Relaxed structures from a DFT study of these cases:
- an O vacancy with 2 N in place of 2 O beside it near the interface of amorphous SiO2 on amorphous InGaZnO4
- an O vacancy near the interface of amorphous SiO2 on amorphous InGaZnO4

They can include metastable forms and reference structures, such as a clean host or a free molecule. Learned potentials proposed many of the starting structures, and made any amorphous part.

A periodic cell (Ga20In20N2O147Si35Zn20, charge +2), relaxed in r2SCAN:
244
Lattice="11 0 0 0 11 0 0 0 26.3236" pbc="T T T"
Si 9.228 10.106 0.141
O 6.644 1.905 0.342
O 7.54 9.988 0.274
O 4.543 10.338 0.398
O 9.691 0.575 0.461
O 4.585 3.79 0.525
O 1.555 7.486 0.54
Zn 8.77 2.184 0.642
Zn 0.466 5.81 0.583
O 2.02 2.592 0.72
Ga 6.21 0.198 0.769
O 1.831 10.444 0.79
In 5.42 5.803 0.906
O 9.583 6.003 1.113
O 6.798 7.371 1.158
O 9.957 9.07 1.192
Ga 0.812 8.878 1.849
Zn 2.952 3.998 1.897
In 1.697 1.118 2.148
In 8.719 7.565 2.089
O 9.089 3.172 2.266
O 1.039 4.857 2.276
Zn 4.424 9.591 2.436
O 6.049 0 2.569
O 4.301 5.522 2.652
O 2.429 8.603 2.851
Ga 10.639 3.787 2.975
O 6.042 3.073 3.141
O 3.355 0.088 3.17
O 10.743 7.636 3.195
O 0.578 10.479 3.159
O 3.146 2.694 3.329
Zn 3.488 7.114 3.542
O 0.556 2.274 3.6
Zn 7.854 2.656 3.625
In 4.904 1.43 3.769
Ga 5.576 4.709 3.79
O 8.084 8.688 3.829
O 4.956 8.384 3.897
O 7.086 5.812 4.015
Zn 0.665 6.086 3.957
Ga 2.138 10.038 4.144
Zn 7.231 10.445 4.054
O 8.475 0.922 4.385
O 10.205 4.74 4.577
Zn 6.575 7.591 4.598
In 10.602 0.73 4.709
O 2.358 6.293 4.895
Ga 2.401 2.397 4.99
In 9.882 8.39 4.965
O 5.698 0.048 5.307
O 1.837 0.681 5.404
O 4.828 4.876 5.454
O 7.295 3.29 5.614
O 4.269 2.247 5.713
In 8.217 5.242 5.713
O 2.706 9.156 5.651
Zn 4.77 9.29 5.76
O 10.837 9.963 5.844
O 1.84 3.703 6.22
Ga 3.139 5.103 6.182
O 0.2 7.144 6.165
Zn 10.812 3.839 6.314
O 10.17 1.978 6.377
O 8.6 7.332 6.362
Ga 1.933 7.676 6.45
In 8.015 1.429 6.474
O 6.067 7.988 6.553
Ga 5.592 3.589 6.671
Ga 4.683 0.875 6.938
O 8.227 10.371 6.962
O 3.171 6.557 7.342
In 2.01 10.622 7.292
O 9.496 4.966 7.391
Ga 7.59 8.69 7.506
O 4.302 10.177 7.547
O 6.118 1.819 7.62
O 6.635 5.044 7.568
Zn 10.057 10.029 7.641
Ga 10.115 6.829 7.671
O 4.015 4.063 7.806
Zn 5.287 6.707 7.833
O 3.033 1.318 8.037
O 1.643 8.719 8.137
Ga 2.478 3.032 8.308
Zn 10.4 1.786 8.398
O 8.509 2.37 8.438
O 0.343 0.106 8.608
O 9.424 8.386 8.575
O 0.636 3.292 8.718
Ga 7.893 4.157 8.71
O 0.47 6.216 8.84
O 6.906 8.98 9.215
In 2.349 7.085 9.345
Ga 6.907 1.61 9.427
O 4.436 7.692 9.367
In 4.907 9.684 9.53
Zn 4.831 4.214 9.7
Ga 10.869 4.698 9.657
O 6.535 3.379 9.881
O 9.041 4.849 9.999
O 3.116 3.088 10.124
Zn 1.005 9.803 10.082
O 5.364 0.615 10.24
O 8.023 0.455 10.372
O 3.562 5.646 10.487
In 8.632 9.293 10.469
O 6.402 6.076 10.564
O 2.906 10.225 10.741
In 3.358 1.212 10.893
Ga 4.881 6.859 11.097
O 1.461 8.053 11.057
O 10.477 10.285 11.25
O 0.637 4.909 11.325
Ga 8.052 5.811 11.252
Zn 2.509 4.354 11.451
O 9.122 7.307 11.546
Zn 6.765 0.129 11.722
O 4.751 8.494 11.972
O 9.763 2.349 12.056
Ga 10.783 0.829 12.165
O 1.52 1.55 12.267
In 0.183 6.972 12.299
O 7.383 9.34 12.312
O 4.262 2.157 12.555
O 7.687 4.775 12.72
In 2.767 8.91 12.662
Zn 0.086 3.788 12.827
O 4.472 5.911 13.048
O 5.778 0.058 13.349
Zn 8.53 8.126 13.339
O 2.478 4.31 13.45
O 2.109 6.961 13.43
In 8.416 2.963 13.467
Ga 5.827 9.049 13.455
O 10.408 5.571 13.585
In 5.89 4.617 13.688
O 10.341 8.533 13.65
Si 5.158 1.496 13.768
O 6.404 2.567 13.932
Si 3.071 5.785 13.936
In 2.468 2.272 14.012
O 1.564 9.815 14.048
O 10.559 0.351 14.119
O 6.937 7.782 14.408
O 4.232 9.043 14.486
Si 0.037 9.72 14.475
N 10.933 3.02 14.647
O 4.109 1.497 14.976
N 9.56 3.599 15.089
Si 9.944 5.288 15.114
Si 10.931 1.52 15.346
O 6.305 5.361 15.484
O 3.418 5.753 15.505
O 8.763 6.326 15.514
Si 7.183 6.677 15.639
O 1.525 1.321 15.8
O 10.425 9.664 15.999
O 0.182 5.529 16.116
Si 4.2 9.492 16.056
O 5.509 10.413 16.243
O 9.964 1.162 16.549
O 2.851 10.227 16.545
O 4.358 3.683 16.784
O 7.943 10.626 16.761
Si 3.665 5.132 16.998
Si 9.533 10.639 16.969
Si 2.356 0.634 17.118
O 6.842 7.336 17.071
O 4.368 8.259 17.067
Si 6.492 0.091 17.319
O 6.166 1.686 17.294
O 2.2 4.978 17.684
Si 0.625 5.394 17.65
O 3.551 1.47 17.774
Si 4.821 2.48 17.767
Si 5.439 7.377 17.892
O 4.664 5.957 17.972
O 1.24 0.513 18.247
O 0.409 6.859 18.317
O 10.729 4.298 18.445
O 9.915 10.412 18.512
O 6.287 10.565 18.83
Si 10.947 0.461 19.215
O 5.119 3.065 19.247
O 10.179 1.87 19.322
O 5.835 8.01 19.334
O 2.455 7.939 19.599
Si 10.432 3.397 19.762
Si 0.977 7.283 19.759
Si 5.779 9.526 19.955
O 4.212 9.769 20.29
O 3.127 4.199 20.504
O 0.053 8.355 20.542
Si 4.68 3.806 20.606
O 9.163 3.945 20.625
O 1.091 5.941 20.64
O 0.727 3.37 20.725
O 0.406 10.961 20.661
O 5.446 5.218 20.872
Si 3.246 8.608 20.85
Si 1.712 4.555 21.161
O 6.575 9.721 21.334
Si 0.605 9.581 21.467
O 4.017 7.429 21.644
O 2.157 9.299 21.822
O 4.936 2.862 21.893
Si 5.046 6.261 22.05
Si 8.802 3.903 22.205
O 7.503 2.99 22.475
O 6.418 6.959 22.496
O 1.841 4.72 22.756
O 8.52 5.386 22.82
O 8.852 8.015 22.837
Si 6.707 10.341 22.84
O 10.831 9.712 22.857
O 6.038 0.804 22.953
Si 6.068 2.406 22.953
O 10.107 3.396 23.014
O 8.31 10.576 23.049
Si 7.854 6.808 23.177
O 4.371 5.418 23.288
Si 9.373 9.433 23.439
Si 2.916 5.017 23.907
O 6.081 9.396 23.98
O 5.716 2.947 24.45
Si 10.516 3.435 24.58
O 0.675 2.327 24.803
O 2.937 3.645 24.782
O 2.454 6.315 24.779
O 7.634 6.814 24.803
O 9.519 9.391 25.042
O 2.828 9.09 25.138
O 2.932 0.914 25.217
O 10.876 4.923 25.192
Si 2.168 2.366 25.43
O 9.095 3.179 25.364
In 6.35 8.355 25.671
In 8.714 5.262 25.76
Si 2.78 7.57 25.754
Si 5.883 3.23 26.033
Si 3.017 10.471 25.99
O 6.851 4.53 26.316
O 4.349 7.34 26.257

A periodic cell (Ga20In20N2O147Si35Zn20, charge +2), relaxed in r2SCAN:
244
Lattice="11 0 0 0 11 0 0 0 26.3236" pbc="T T T"
O 6.87 4.542 0.008
Si 9.255 10.108 0.146
O 7.564 10.002 0.241
O 6.66 1.908 0.331
O 4.557 10.334 0.372
O 9.724 0.575 0.474
O 4.6 3.795 0.524
O 1.557 7.481 0.528
Zn 8.787 2.178 0.613
Zn 0.477 5.804 0.576
O 2.018 2.577 0.702
Ga 6.223 0.197 0.751
O 1.846 10.432 0.775
In 5.432 5.815 0.923
O 9.598 5.998 1.115
O 6.801 7.391 1.148
O 9.96 9.064 1.201
Ga 0.819 8.858 1.844
Zn 2.965 3.986 1.871
In 1.708 1.099 2.133
In 8.72 7.556 2.089
O 9.104 3.165 2.241
O 1.048 4.837 2.26
Zn 4.434 9.57 2.421
O 6.051 10.984 2.548
O 4.286 5.51 2.645
O 2.453 8.588 2.827
Ga 10.655 3.763 2.955
O 6.038 3.059 3.131
O 0.588 10.462 3.146
O 3.364 0.066 3.162
O 10.769 7.625 3.19
O 3.145 2.674 3.296
Zn 3.496 7.103 3.548
O 0.57 2.26 3.611
Zn 7.85 2.626 3.574
In 4.902 1.417 3.753
Ga 5.564 4.696 3.776
O 8.092 8.671 3.828
Zn 0.689 6.07 3.919
O 4.975 8.367 3.901
O 7.074 5.804 3.958
Zn 7.234 10.42 4.024
Ga 2.145 10.01 4.127
O 8.481 0.905 4.341
O 10.225 4.715 4.569
Zn 6.598 7.571 4.624
In 10.6 0.692 4.695
Ga 2.366 2.384 4.946
O 2.359 6.268 4.891
In 9.893 8.358 4.966
O 5.711 0.055 5.299
O 1.84 0.661 5.39
O 4.827 4.875 5.451
O 7.29 3.286 5.607
In 8.276 5.209 5.594
O 2.681 9.112 5.634
O 4.233 2.242 5.692
Zn 4.771 9.264 5.724
O 10.853 9.933 5.854
O 1.833 3.669 6.229
Ga 3.127 5.078 6.172
O 0.199 7.091 6.182
Zn 10.813 3.797 6.305
O 8.592 7.27 6.32
In 7.987 1.395 6.416
O 10.148 1.951 6.363
Ga 1.927 7.64 6.46
Ga 5.578 3.581 6.649
O 6.059 7.968 6.593
Ga 4.635 0.859 6.889
O 8.227 10.349 6.929
In 1.97 10.588 7.259
O 9.441 4.908 7.397
O 3.152 6.513 7.355
Ga 7.581 8.681 7.504
O 4.255 10.153 7.469
O 6.059 1.822 7.585
O 6.582 4.972 7.637
Zn 10.034 10.002 7.635
Ga 10.101 6.767 7.661
O 4.009 4.029 7.815
Zn 5.301 6.615 7.829
O 3.01 1.281 8.085
O 1.659 8.679 8.165
Ga 2.449 3.019 8.28
Zn 10.382 1.752 8.364
O 8.445 2.301 8.424
O 9.377 8.317 8.541
O 0.328 0.073 8.599
Ga 7.969 4.143 8.598
O 0.605 3.26 8.724
O 0.427 6.177 8.892
O 6.947 9.172 9.223
Ga 6.774 1.573 9.328
In 2.362 7.014 9.364
O 4.481 7.579 9.389
In 4.831 9.585 9.411
Zn 4.791 4.179 9.709
Ga 10.88 4.646 9.717
O 6.538 3.329 10.017
Zn 1.01 9.722 10.029
O 5.332 0.515 10.091
O 3.07 3.083 10.118
O 9.024 4.67 10.062
In 8.69 9.125 10.473
O 3.558 5.596 10.582
O 6.481 6.111 10.559
O 7.871 0.915 10.722
In 3.291 1.131 10.693
O 2.943 10.115 10.671
O 1.466 8.024 11.068
Ga 8.106 5.833 11.248
Ga 4.92 6.764 11.159
O 10.419 10.267 11.16
O 0.58 4.899 11.424
Zn 2.449 4.288 11.502
O 9.222 7.262 11.55
Zn 6.55 10.854 11.577
In 7.884 2.752 11.74
Ga 10.797 0.823 12.02
O 9.906 2.404 11.969
O 4.762 8.374 12.061
O 1.544 1.429 12.175
O 7.372 9.221 12.227
In 0.267 6.933 12.341
O 4.258 1.889 12.411
In 2.793 8.864 12.648
O 7.897 4.648 12.652
Zn 10.741 3.891 12.896
O 4.659 5.667 13.119
Zn 8.578 8.161 13.322
O 2.259 6.844 13.362
O 5.786 10.916 13.363
O 6.547 2.446 13.532
O 2.487 4.215 13.507
Ga 5.818 8.977 13.517
Si 5.253 1.423 13.634
O 10.382 8.569 13.628
O 10.315 5.696 13.713
In 2.589 2.124 13.845
In 6.211 4.49 13.859
Si 3.208 5.662 13.925
O 1.602 9.824 14.028
O 10.599 0.403 14.071
O 7.017 7.793 14.429
Si 0.074 9.759 14.449
O 4.235 8.98 14.571
N 10.456 3.112 14.72
O 4.292 1.644 14.906
Si 10.827 1.518 15.305
Si 9.997 5.549 15.278
N 9.747 3.805 15.547
O 3.485 5.77 15.512
O 6.531 5.382 15.594
O 1.455 1.548 15.726
Si 7.242 6.795 15.741
O 8.86 6.568 15.783
O 10.445 9.705 15.969
Si 4.165 9.559 16.089
O 0.326 5.694 16.165
O 5.5 10.443 16.277
O 2.829 10.417 16.416
O 9.917 1.161 16.541
O 4.514 3.769 16.79
O 7.944 10.579 16.813
Si 2.34 0.803 17.042
Si 3.733 5.168 17
Si 9.536 10.629 16.977
O 6.729 7.531 17.072
O 4.234 8.418 17.223
Si 6.498 0.099 17.348
O 6.207 1.701 17.322
O 3.545 1.61 17.703
O 2.278 4.962 17.701
Si 0.734 5.462 17.711
Si 4.882 2.537 17.768
Si 5.357 7.506 17.948
O 4.668 6.05 17.982
O 1.23 0.648 18.165
O 0.531 6.923 18.375
O 10.785 4.372 18.451
O 9.974 10.434 18.509
O 6.274 10.604 18.866
Si 10.982 0.525 19.186
O 10.189 1.921 19.3
O 5.15 3.099 19.262
O 5.801 8.069 19.401
O 2.523 7.993 19.707
Si 10.452 3.447 19.752
Si 1.047 7.336 19.84
Si 5.793 9.586 20.021
O 4.246 9.851 20.422
O 3.136 4.215 20.489
O 0.507 0.017 20.604
Si 4.694 3.849 20.614
O 9.179 3.992 20.605
O 0.098 8.411 20.584
O 0.74 3.402 20.72
O 1.126 5.978 20.696
O 5.43 5.278 20.881
Si 3.285 8.678 20.969
Si 1.736 4.571 21.178
O 6.646 9.768 21.364
Si 0.636 9.666 21.479
O 4.042 7.494 21.763
O 4.949 2.909 21.9
O 2.168 9.372 21.905
Si 5.069 6.297 22.094
Si 8.821 3.945 22.189
O 7.513 3.042 22.456
O 6.456 6.982 22.51
O 1.881 4.698 22.768
O 8.569 5.435 22.797
O 8.88 8.074 22.837
O 10.808 9.851 22.825
Si 6.713 10.384 22.879
O 6.042 0.847 22.954
Si 6.087 2.449 22.953
O 10.12 3.416 22.99
O 8.301 10.629 23.143
Si 7.9 6.849 23.18
O 4.405 5.426 23.317
Si 9.39 9.49 23.459
Si 2.949 5.008 23.925
O 6.053 9.427 23.987
O 5.748 2.987 24.45
Si 10.528 3.443 24.56
O 0.687 2.334 24.771
O 2.965 3.631 24.787
O 2.463 6.304 24.781
O 7.68 6.842 24.803
O 2.834 9.079 25.122
O 9.593 9.404 25.051
O 2.935 0.903 25.194
O 10.885 4.926 25.179
O 9.104 3.181 25.337
Si 2.175 2.354 25.416
In 6.35 8.365 25.666
In 8.728 5.265 25.762
Si 2.788 7.564 25.751
Si 5.902 3.244 26.039
Si 3.028 10.462 25.972
O 4.355 7.338 26.253

A periodic cell (Ga20In20N2O147Si35Zn20, charge +1, net moment 1 μB), relaxed in r2SCAN:
244
Lattice="11 0 0 0 11 0 0 0 26.3236" pbc="T T T"
O 6.892 4.566 0.06
Si 9.327 10.12 0.065
O 4.728 10.326 0.07
O 7.634 10.009 0.171
O 9.781 0.594 0.378
O 6.701 1.919 0.394
Zn 0.498 5.824 0.524
O 1.592 7.505 0.522
Zn 8.826 2.169 0.56
O 4.625 3.813 0.554
Ga 6.26 0.18 0.712
O 2.156 2.542 0.705
O 2.075 10.442 0.821
In 5.425 5.842 0.955
O 9.611 6.055 1.018
O 6.735 7.465 1.107
O 10.034 9.092 1.136
In 8.704 7.616 1.91
Ga 0.935 8.807 1.866
Zn 3.006 3.923 1.956
O 9.04 3.298 2.107
In 1.883 1.066 2.18
O 1.084 4.798 2.164
O 6.018 10.844 2.484
O 4.285 5.481 2.683
Zn 4.58 9.463 2.703
Ga 10.672 3.703 2.8
O 2.689 8.533 2.848
O 5.953 2.923 3.14
O 10.938 7.586 3.089
O 0.699 10.32 3.157
O 0.438 2.109 3.291
O 3.478 0.006 3.354
O 3.119 2.589 3.435
Zn 7.823 2.62 3.404
O 8.141 8.621 3.641
Zn 3.652 7.062 3.746
Ga 5.542 4.587 3.793
Zn 0.799 5.997 3.824
Zn 7.415 10.38 3.802
O 6.986 5.732 3.887
In 5.006 1.293 4.028
O 8.515 0.957 4.156
Ga 2.215 9.92 4.163
O 5.099 8.316 4.279
O 10.315 4.664 4.409
In 10.595 0.701 4.589
Zn 6.819 7.514 4.833
In 9.928 8.284 4.793
O 2.37 6.238 4.944
Ga 2.479 2.257 5.151
O 6.206 10.98 5.267
O 1.65 0.613 5.441
O 4.74 4.659 5.443
In 8.371 5.041 5.359
O 7.275 3.267 5.51
O 2.557 9.119 5.736
O 10.129 10.044 5.772
O 4.143 1.879 5.933
O 8.56 7.048 5.856
Zn 5.056 9.445 5.97
O 0.16 7.17 6.133
O 10.112 1.976 6.228
O 1.774 3.652 6.161
Zn 10.824 3.791 6.189
In 7.901 1.325 6.265
Ga 3.097 5.013 6.265
Ga 1.897 7.587 6.471
Ga 5.603 3.605 6.75
O 6.178 8.057 6.956
O 9.463 4.865 7.259
In 1.986 10.597 7.317
O 3.09 6.507 7.411
O 6.133 1.947 7.506
Ga 9.937 6.742 7.486
O 4.192 10.218 7.562
Ga 4.517 1.047 7.711
O 6.548 4.972 7.689
Zn 9.841 10.06 7.671
O 3.906 4.012 7.798
O 7.864 10.738 7.804
Zn 5.324 6.587 8.048
Ga 7.43 8.881 8.031
Zn 10.467 1.856 8.218
O 1.537 8.739 8.227
O 8.571 2.273 8.313
O 9.18 8.28 8.255
O 2.744 1.348 8.4
O 0.235 0.087 8.52
Ga 2.459 3.172 8.565
Ga 7.924 4.026 8.597
O 0.301 6.298 8.792
O 0.623 3.38 8.867
Ga 7.069 1.222 9.163
In 2.227 7.094 9.379
O 4.375 7.594 9.488
O 5.174 0.722 9.564
Ga 10.713 4.819 9.662
In 4.806 9.639 9.727
O 6.801 8.942 9.762
O 6.814 3.065 9.89
O 8.86 5.04 9.86
Zn 0.652 9.608 9.94
O 3.245 3.195 10.339
Zn 5.117 3.797 10.384
O 6.022 5.612 10.681
O 7.697 0.514 10.78
O 3.014 5.822 10.826
In 3.047 1.207 10.921
O 3.08 10.183 10.885
O 1.389 8.193 11.107
O 10.226 10.346 11.066
Ga 7.788 5.796 11.215
Ga 4.611 6.636 11.225
In 8.218 9.52 11.206
O 9.589 2.552 11.346
O 0.271 5.043 11.435
Ga 10.547 1.046 11.607
Zn 2.124 4.277 11.556
O 8.6 7.382 11.665
O 1.167 1.853 11.82
In 7.567 2.338 11.811
O 4.878 8.256 12.097
O 5.505 2.828 12.203
In 0.402 6.995 12.44
Zn 9.904 4.079 12.523
O 7.828 4.498 12.595
In 2.911 9.04 12.719
O 3.331 1.648 13.007
O 5.472 0.248 13.053
O 4.562 5.737 13.194
Si 4.903 1.709 13.335
O 7.46 9.387 13.28
O 10.398 8.748 13.4
O 2.285 4.397 13.53
O 2.268 7.057 13.528
Zn 8.771 7.716 13.637
Ga 5.924 8.383 13.628
O 10.417 0.655 13.686
In 6.001 4.279 13.828
O 10.131 6.017 13.773
O 1.562 10.187 13.783
N 8.073 1.639 13.92
In 1.625 2.405 13.959
Si 3.119 5.737 14.001
Si 0.017 10.053 14.128
Zn 6.992 0.064 14.203
N 10.379 3.392 14.368
O 7.121 7.136 14.508
Si 9.63 1.887 14.626
O 4.4 8.943 14.556
O 5.35 2.456 14.676
Si 10.149 5.005 15.06
O 3.421 5.727 15.59
O 6.238 4.975 15.689
O 10.448 9.966 15.656
O 2.048 1.814 15.827
O 8.787 5.448 15.836
Si 7.299 6.126 15.834
O 0.376 5.314 16.047
Si 4.384 9.618 16.041
O 5.657 10.672 16.028
O 9.823 1.432 16.164
O 3.015 10.371 16.392
O 8.019 10.691 16.611
Si 9.625 10.898 16.695
Si 2.579 0.852 16.979
O 4.389 3.706 17.045
Si 3.7 5.148 17.085
O 4.779 8.508 17.124
O 7.018 7.019 17.155
Si 6.613 0.208 17.262
O 6.415 1.804 17.385
Si 0.692 5.375 17.627
O 3.901 1.324 17.804
O 2.251 4.995 17.809
Si 5.007 2.496 17.885
Si 5.628 7.381 17.921
O 4.638 6.112 17.994
O 1.437 0.709 18.114
O 0.46 6.888 18.183
O 10.101 10.615 18.19
O 10.703 4.383 18.433
O 6.38 10.526 18.691
Si 0.122 0.581 19.016
O 10.271 1.937 19.214
O 5.304 2.99 19.399
O 6.06 8.005 19.357
O 2.524 7.984 19.463
Si 1.052 7.312 19.623
Si 10.457 3.446 19.731
Si 5.9 9.546 19.889
O 4.324 9.751 20.188
O 0.109 8.375 20.396
O 0.489 10.973 20.449
O 3.195 4.15 20.473
O 1.209 5.982 20.521
O 9.178 3.944 20.607
O 0.759 3.435 20.682
Si 4.747 3.789 20.674
Si 3.311 8.626 20.734
O 5.49 5.218 20.889
Si 1.785 4.593 21.094
O 6.68 9.862 21.25
Si 0.656 9.619 21.3
O 4.052 7.44 21.549
O 2.208 9.338 21.675
O 4.941 2.907 22.013
Si 5.087 6.301 22.026
Si 8.836 3.933 22.194
O 6.469 7 22.433
O 7.533 3.028 22.483
O 1.902 4.778 22.688
O 10.863 9.767 22.677
O 8.556 5.42 22.809
O 8.907 8.043 22.804
Si 6.78 10.385 22.797
O 6.103 0.836 22.995
Si 6.119 2.438 23.015
O 10.159 3.423 22.972
O 8.376 10.614 23.035
Si 7.886 6.855 23.159
O 4.403 5.5 23.288
Si 9.455 9.468 23.37
O 6.146 9.355 23.844
Si 2.945 5.053 23.878
O 5.799 2.977 24.512
Si 10.554 3.461 24.545
O 2.973 3.675 24.744
O 2.43 6.335 24.745
O 0.717 2.37 24.81
O 7.638 6.86 24.777
O 9.688 9.436 24.961
O 2.955 0.92 25.124
O 10.895 4.952 25.144
O 2.835 9.094 25.075
O 9.114 3.2 25.292
Si 2.228 2.376 25.41
In 6.264 8.433 25.621
In 8.716 5.273 25.698
Si 2.795 7.586 25.713
Si 3.137 10.482 25.901
Si 5.94 3.256 26.1
O 4.353 7.322 26.196

A periodic cell (Ga20In20N2O147Si35Zn20), relaxed in r2SCAN:
244
Lattice="11 0 0 0 11 0 0 0 26.3236" pbc="T T T"
O 6.865 4.583 0.032
Si 9.301 10.131 0.044
O 4.721 10.349 0.046
O 7.609 10.024 0.157
O 9.75 0.611 0.33
O 6.681 1.937 0.384
O 4.604 3.83 0.545
Zn 0.48 5.84 0.535
O 1.572 7.524 0.512
Zn 8.804 2.183 0.581
Ga 6.243 0.199 0.712
O 2.143 2.568 0.704
O 2.068 10.479 0.817
In 5.412 5.856 0.958
O 9.592 6.079 1.01
O 6.735 7.47 1.092
O 10.015 9.113 1.117
In 8.699 7.634 1.927
Ga 0.913 8.824 1.874
Zn 2.978 3.953 1.968
O 9.001 3.317 2.113
In 1.867 1.094 2.188
O 1.054 4.816 2.168
O 6.008 10.863 2.481
O 4.266 5.5 2.677
Zn 4.57 9.488 2.718
Ga 10.637 3.723 2.807
O 2.667 8.56 2.832
O 5.93 2.947 3.131
O 10.899 7.61 3.086
O 0.679 10.344 3.152
O 0.394 2.118 3.272
O 3.47 0.028 3.357
O 3.096 2.6 3.421
Zn 7.804 2.653 3.447
O 8.121 8.654 3.639
Zn 3.627 7.088 3.741
Ga 5.525 4.61 3.8
Zn 7.403 10.413 3.815
O 6.971 5.749 3.888
Zn 0.748 6.015 3.853
In 4.995 1.32 4.039
O 8.504 0.981 4.178
Ga 2.196 9.947 4.155
O 5.08 8.336 4.271
O 10.268 4.683 4.401
In 10.582 0.735 4.622
Zn 6.799 7.533 4.84
In 9.901 8.315 4.81
O 2.342 6.277 4.921
Ga 2.479 2.293 5.155
O 6.189 0.005 5.271
O 1.647 0.652 5.44
O 4.721 4.706 5.443
In 8.331 5.054 5.402
O 7.243 3.27 5.501
O 2.529 9.142 5.717
O 8.533 7.07 5.845
O 10.13 10.067 5.795
O 4.151 1.944 5.94
Zn 5.028 9.466 5.973
O 1.732 3.709 6.064
O 0.14 7.179 6.119
Zn 10.803 3.818 6.2
Ga 3.053 5.049 6.24
In 7.878 1.35 6.302
O 10.079 2.002 6.258
Ga 1.864 7.633 6.485
Ga 5.525 3.601 6.761
O 6.17 8.075 6.929
O 9.471 4.893 7.248
In 1.992 10.628 7.321
O 3.063 6.537 7.388
O 6.108 1.971 7.546
Ga 9.935 6.749 7.493
O 4.15 10.248 7.527
O 6.513 4.959 7.701
Zn 9.862 10.063 7.714
Ga 4.523 1.036 7.762
O 3.845 4.059 7.761
O 7.857 10.75 7.826
Zn 5.303 6.601 8.014
Ga 7.413 8.889 8.028
O 9.168 8.29 8.233
O 1.522 8.748 8.2
Zn 10.44 1.892 8.256
O 2.762 1.395 8.436
O 8.526 2.291 8.358
O 0.251 0.132 8.513
Ga 2.494 3.219 8.644
Ga 7.814 4.007 8.693
O 0.293 6.304 8.796
O 0.643 3.404 8.859
Ga 7.061 1.183 9.216
In 2.223 7.1 9.368
O 4.379 7.614 9.436
O 5.199 0.652 9.576
Ga 10.692 4.818 9.652
O 6.821 8.9 9.767
O 8.838 5.035 9.858
In 4.819 9.626 9.911
O 6.729 3.036 9.976
Zn 0.797 9.683 9.98
O 3.28 3.219 10.405
Zn 5.14 3.849 10.733
O 7.696 0.469 10.835
O 6.06 5.661 10.802
O 3.075 5.839 10.796
O 2.859 10.212 10.767
In 2.909 1.23 10.913
O 10.24 10.305 11.013
O 1.358 8.141 11.098
O 9.569 2.497 11.22
Ga 4.625 6.727 11.212
In 8.253 9.448 11.195
Ga 7.84 5.74 11.33
O 0.286 5.037 11.428
Ga 10.505 1.003 11.587
Zn 2.161 4.364 11.591
O 8.748 7.321 11.685
O 1.083 1.884 11.817
In 7.576 2.328 11.841
O 4.774 8.481 11.918
Zn 9.959 3.975 12.439
In 0.248 7.021 12.408
O 5.568 2.907 12.503
O 8.001 4.41 12.613
In 2.798 9.028 12.682
O 5.369 0.278 12.907
O 3.233 1.698 12.953
O 7.281 9.25 13.18
O 4.609 6.328 13.266
Si 4.777 1.687 13.373
O 10.312 8.788 13.386
O 2.524 4.489 13.518
O 10.32 0.609 13.642
O 2.121 7.112 13.557
Ga 5.72 8.104 13.578
Zn 8.696 7.768 13.676
O 10.102 6.05 13.838
O 1.507 10.203 13.758
Zn 6.97 0.027 13.92
N 7.955 1.772 14.028
In 1.62 2.545 13.981
Si 3.181 5.933 14.01
Si 10.967 10.071 14.116
N 10.426 3.338 14.304
In 6.639 3.373 14.527
O 4.32 8.942 14.503
Si 9.564 1.851 14.568
O 7.117 7.122 14.556
O 5.016 2.138 14.881
Si 10.104 4.941 15.013
O 6.102 4.942 15.587
O 3.401 5.849 15.621
O 10.43 9.962 15.655
O 1.988 1.783 15.807
O 8.658 5.191 15.752
Si 7.234 6.031 15.778
Si 4.369 9.592 15.992
O 5.639 10.628 16.003
O 9.815 1.428 16.12
O 0.278 5.248 16.064
O 3.006 10.344 16.393
O 8.005 10.699 16.634
Si 9.606 10.909 16.679
Si 2.556 0.831 16.945
O 4.795 8.447 17.04
O 4.343 3.734 17.052
Si 3.658 5.184 17.078
Si 6.576 0.212 17.204
O 6.99 6.858 17.155
O 6.373 1.828 17.316
Si 0.637 5.351 17.623
O 3.861 1.324 17.79
O 2.203 4.999 17.79
Si 4.956 2.495 17.854
Si 5.62 7.347 17.889
O 4.591 6.112 18.037
O 1.43 0.69 18.105
O 0.395 6.867 18.172
O 10.088 10.614 18.176
O 10.672 4.366 18.462
O 6.319 10.582 18.665
Si 0.116 0.562 19.001
O 10.267 1.916 19.231
O 6.075 8.031 19.293
O 5.276 2.967 19.376
O 2.475 7.971 19.425
Si 1.008 7.296 19.6
Si 10.442 3.421 19.751
Si 5.869 9.563 19.835
O 4.287 9.725 20.137
O 0.073 8.354 20.39
O 0.486 10.948 20.435
O 3.179 4.146 20.469
O 1.184 5.97 20.502
O 9.155 3.913 20.62
O 0.743 3.424 20.704
Si 4.731 3.768 20.654
Si 3.284 8.598 20.689
O 5.488 5.189 20.875
Si 1.769 4.592 21.089
O 6.63 9.874 21.214
Si 0.639 9.596 21.287
O 4.038 7.409 21.487
O 2.191 9.297 21.656
O 4.924 2.887 21.995
Si 5.076 6.286 21.994
Si 8.813 3.922 22.205
O 6.454 6.995 22.397
O 7.512 3.017 22.497
O 1.887 4.801 22.679
O 10.851 9.752 22.667
O 8.53 5.415 22.802
O 8.892 8.032 22.782
Si 6.757 10.376 22.765
O 6.084 0.825 22.998
Si 6.092 2.427 23.013
O 10.137 3.423 22.985
O 8.358 10.602 22.98
Si 7.862 6.853 23.142
O 4.39 5.506 23.267
Si 9.433 9.461 23.345
O 6.144 9.336 23.815
Si 2.931 5.075 23.869
O 5.76 2.975 24.505
Si 10.538 3.477 24.557
O 2.953 3.7 24.738
O 2.426 6.365 24.727
O 0.704 2.389 24.814
O 7.611 6.866 24.757
O 9.647 9.439 24.939
O 2.946 0.947 25.115
O 10.883 4.972 25.141
O 2.819 9.119 25.075
O 9.102 3.221 25.309
Si 2.216 2.401 25.412
In 6.249 8.448 25.616
In 8.696 5.295 25.699
Si 2.78 7.609 25.711
Si 3.126 10.51 25.897
Si 5.914 3.269 26.091
O 4.338 7.342 26.195
